dielectric-dependent range-separated hybrid r2SCAN predicts that Ti-for-P substitution in suspended monolayer black phosphorus (remark: a charge is only barely stable) has a most stable charge state for E_F at midgap of 0.00 e, a highest accessible stable charge state q of 1 e and a minimum stable charge state of -1 e.

dielectric-dependent range-separated hybrid r2SCAN predicts that an adatom of H on free-standing monolayer MoS2 (2H) under 2% biaxial tension (remark: a charge is only barely stable) has a most stable charge state for E_F at midgap of 1 e, a highest accessible stable charge state q of 1 e and a minimum stable charge state of -1 e.

dielectric-dependent range-separated hybrid r2SCAN gives an adatom of Se on the Se face on free-standing monolayer MoSSe (Janus 2H) (remark: a charge is only barely stable) a most stable charge state for E_F at midgap of 0.00 e, a highest accessible stable charge state q of 0.00 e and a minimum stable charge state of -1 e.

r2SCAN+rVV10 predicts that Cu_Sn in free-standing monolayer 1T-SnS₂ (remark: a further charge may be stable) has a most stable charge state for E_F at midgap of 0.00 e.

HSE06 predicts that Al-for-Mo substitution in a freestanding 2H-phase MoSe₂ monolayer (remark: a charge is only barely stable) has a most stable charge state for E_F at midgap of 0.00 e, a highest accessible stable charge state q of 0.00 e and a minimum stable charge state of -2 e.

r2SCAN+rVV10 gives an adatom of H on free-standing monolayer WS2 (2H) under 2% biaxial tension a most stable charge state for E_F at midgap of 1 e.

r2SCAN+rVV10 predicts that an adatom of H on the Se face on free-standing monolayer WSSe (Janus 2H) has a most stable charge state for E_F at midgap of 0.00 e.

HSE06 predicts that the Au adatom on freestanding 1L β-arsenene has a most stable charge state for E_F at midgap of 0.00 e, a highest accessible stable charge state q of 1 e and a minimum stable charge state of -1 e.

dielectric-dependent range-separated hybrid r2SCAN predicts that substitutional O on the B site next to V_N in suspended monolayer h-BN has a most stable charge state for E_F at midgap of 0.00 e, a highest accessible stable charge state q of 1 e and a minimum stable charge state of -1 e.

rev-vdW-DF2 predicts that N_Se in free-standing monolayer InSe has a most stable charge state for E_F at midgap of 0.00 e.

r2SCAN+rVV10 gives Si on an outer site of N in free-standing monolayer MoSi2N4 a most stable charge state for E_F at midgap of -1 e.

r2SCAN+rVV10 gives N_Te in free-standing monolayer GaTe a most stable charge state for E_F at midgap of -1 e.

HSE06 gives P-for-Mo substitution in a freestanding 2H-phase MoTe₂ monolayer a most stable charge state for E_F at midgap of 0.00 e, a highest accessible stable charge state q of 1 e and a minimum stable charge state of -1 e.

dielectric-dependent range-separated hybrid r2SCAN predicts that free-standing monolayer 2H-WSe₂ with O replacing Se next to a vacancy of Se in the opposite Se plane has a most stable charge state for E_F at midgap of 0.00 e, a highest accessible stable charge state q of 0.00 e and a minimum stable charge state of -1 e.

rev-vdW-DF2 gives Sb_Sn in free-standing monolayer 1T-SnSe₂ a most stable charge state for E_F at midgap of 0.00 e.

dielectric-dependent range-separated hybrid r2SCAN gives Si_S in free-standing monolayer 1T-HfS₂ (remark: a further charge may be stable) a most stable charge state for E_F at midgap of 2 e, a highest accessible stable charge state q of 2 e and a minimum stable charge state of -2 e.